DFT results

| Crystal | Case | Theory | Remark | Result |
|---|---|---|---|---|
| W(110)-(2×1)-O (0.5 ML, threefold hollow sites) | MoCl5 adsorbed on a full inhibitor layer of butanethiol (bound by BuSH → C4H9S* + ½ H2; 5.3 per nm²), less one molecule per cell,, slab cell with a surface area of 1.70 nm² | r²SCAN+rVV10 | not checked against measurements; the adsorbed precursor is ionized, so this holds only at about one per cell; the reference layer relaxed to a lower form | molecular E$_{ads}$, negative for exothermic adsorption -1.87 eV |
| bare Ru(0001) | reaction [C6H9]* + RuO4 → [C6H9]O2RuO2* at a full inhibitor layer of 1-hexyne (bound by BuCCH → C6H9* + ½ H2; 6.3 per nm²), less one molecule per cell,, 1.57 nm² cell, gas at 10 Pa | transition-state theory on rev-vdW-DF2//r²SCAN+rVV10 | not checked against measurements; from a constrained structure, not a true saddle; the rate leaves out the wait in a deeper state, so may be far too fast; the top may be a constrained point on the way into the layer; with estimated vibrations | log10 of the backward rate constant (s⁻¹) at 250 °C -1.6; log10 γ (γ = reaction probability per collision) at 250 °C -1.4 |
| clean Cu(111) | reaction [C3H4F3S]* + HfCl4 → Cl* + [C3H4F3S]HfCl3 at a full inhibitor layer of CF3C2H4SH (bound by CF3C2H4SH → C3H4SF3* + ½ H2; 6.1 per nm²), slab cell with a surface area of 1.48 nm² | optB88-vdW//r²SCAN+rVV10 | not checked against measurements; a higher saddle may lie on the way; a surface atom is drawn up, over an unknown barrier; an inhibitor lifts off the surface, over an unknown barrier; from a constrained structure, not a true saddle; the products lie above the transition state | TS energy relative to separated reactants 1.60 eV |
| wurtzite CoO(0001) with 5.7 bridging OH per nm² (a model of native cobalt oxide) | HfCl4 adsorbed on a full inhibitor layer of butylphosphonic acid (bound by BuPO3H2 → PC4H10O3* + H*; 2.8 per nm²), surface cell area 1.40 nm², p = 10 Pa | transition-state theory on optB88-vdW//r²SCAN+rVV10 | not checked against measurements; it binds more strongly between the inhibitors; this method nearly closes the oxide's gap; with estimated vibrations | log10 of the equilibrium site occupancy (fraction of sites) by the intact molecule at 250 °C, neglecting reactions 0.0 |
| amorphous Si3N4 with 4.3 NH2 and 4.3 NH per nm² | HfCl4 adsorbed on a full inhibitor layer of octylphosphonic acid (bound by OctPO3H2 + NH2* → PC8H18O3* + NH3; 4.3 per nm²), 1.16 nm² cell | transition-state theory on ωB97M-V//r²SCAN+rVV10 | not checked against measurements; one patch of a glass that a learned potential made; the slab has a lower form; with estimated vibrations | log10(k$_{des}$/s⁻¹) for molecular desorption at 150 °C 11.2; log10(k$_{des}$/s⁻¹) for molecular desorption at 250 °C 12.2; log10(k$_{des}$/s⁻¹) for molecular desorption at 350 °C 12.9 |
| amorphous MoO$_3$ surface bearing 4.1 OH groups per square nanometer, a model of the native oxide on Mo metal | reaction O-H* + Ru(EtCp)(dmpd) → O-Ru(dmpd)* + EtCpH (Ru(EtCp)(dmpd) = (2,4-dimethylpentadienyl)(ethylcyclopentadienyl)ruthenium), slab cell with a surface area of 1.46 nm² | rev-vdW-DF2//r²SCAN+rVV10 | r2SCAN+rVV10 missed its lab check on barriers; a spin crossing wasn't calculated; an approximate top, which may be no true saddle; an electron probably moves on adsorption; its electronic state is in doubt; one patch of a glass that a learned potential made; the adsorbed molecule is an ion; the path was followed in a higher electronic state | reaction barrier from the adsorbed state 1.28 eV |
| a-HfO$_2$ (6.7 OH/nm²) | reaction O-[C6H15Si]* + Hf(NMe2)4 → O-Hf(NMe2)3* + [C6H15Si]NMe2 (Hf(NMe2)4 = tetrakis(dimethylamido)hafnium) at a full inhibitor layer of butyl(dimethylamino)dimethylsilane (bound by SiMe2(nBu)(NMe2) + H* → SiC6H15* + C2H7N; 2.5 per nm²), less one molecule per cell,, slab cell with a surface area of 1.19 nm² | HSE06-D3(BJ)//r²SCAN+rVV10 | not checked against measurements; from a constrained structure, not a true saddle; one patch of a glass that a learned potential made | TS energy relative to separated reactants 1.26 eV; reaction barrier from the adsorbed state 1.90 eV |
| a-SiO$_2$ with 4.1 F/nm² | reaction RuCp2 → Ru(C5H5)* + C5H5* (opening one of the surface's Si-O bonds; RuCp2 = bis(cyclopentadienyl)ruthenium), slab cell with a surface area of 1.45 nm² | ωB97M-V//r²SCAN+rVV10 | r2SCAN+rVV10 missed its lab check on barriers; one patch of a glass that a learned potential made; the slab has a lower form | reaction barrier from the adsorbed state 3.43 eV; TS energy relative to separated reactants 2.75 eV |
| amorphous Si$_2$N$_2$O surface model with NH$_2$, OH and NH groups at respective areal densities of 1.7, 3.4 and 3.4 nm⁻² | reaction N-H* + Ru(EtCp)2 → N-Ru(EtCp)* + EtCpH (Ru(EtCp)2 = bis(ethylcyclopentadienyl)ruthenium) at a full inhibitor layer of (dimethylamino)trimethylsilane (bound by SiMe3(NMe2) + H* → SiC3H9* + C2H7N; 2.5 per nm²), slab cell with a surface area of 1.18 nm² | HSE06-D3(BJ)//r²SCAN+rVV10 | not checked against measurements; its edge-sharing tetrahedra may be unusually reactive; one patch of a glass that a learned potential made; the slab has a lower form | reaction energy with the products still adsorbed, referenced to the separated reactants 2.55 eV; ΔE, separated reactants → separated products 2.89 eV |
| clean Mo(110) | reaction [C4H9S]* + Mo(CO)6 → [C4H9S]Mo(CO)5* + CO at a full inhibitor layer of butanethiol (bound by BuSH → C4H9S* + ½ H2; 5.9 per nm²), slab cell with a surface area of 1.54 nm² | r²SCAN+rVV10 | not checked against measurements; a structure isn't fully relaxed; from a constrained structure, not a true saddle | TS energy relative to separated reactants 4.50 eV; reaction barrier from the adsorbed state 4.90 eV |
| O-Ru(cymene)(chd·H)*-decorated amorphous Ta$_2$O$_5$ (4.7 OH per nm²), made by O-H* + Ru(cymene)(chd) → O-Ru(cymene)(chd·H)* | reaction Ru(cymene)(chd·H)* + H2 → Ru(chd·H)(H2)* + cymene (with the co-reactant's H-H bond parted), slab cell with a surface area of 1.27 nm² | rev-vdW-DF2//r²SCAN+rVV10 | not checked against measurements; one patch of a glass that a learned potential made; the slab has a lower form | reaction energy with the products still adsorbed, referenced to the separated reactants 0.12 eV; ΔE, separated reactants → separated products 1.01 eV; energy of desorption of the volatile product 0.89 eV |
| bare (100) face of TiN | reaction [C6H5O]* + MoCl5 → Cl* + [C6H5O]MoCl4 at a full inhibitor layer of phenol (bound by phenol → C6H5O* + ½ H2; 5.6 per nm²), less one molecule per cell,, surface cell area 1.78 nm², p = 10 Pa | transition-state theory on rev-vdW-DF2//r²SCAN+rVV10 | not checked against measurements; each molecule is taken to wait as the bound ion; from a constrained structure, not a true saddle; its electronic state is in doubt; the adsorbed precursor is ionized, so this holds only at about one per cell; the top may be a constrained point on the way into the layer; with estimated vibrations | log10 of the rate constant from the adsorbed state in s⁻¹ at 400 °C -4.9 |